rhombohedral Ba2BiTaO6, W_Ba center, 1 out of 6 | HSE06 (remark: doubtful) | maximum local spin moment: 1.209 μB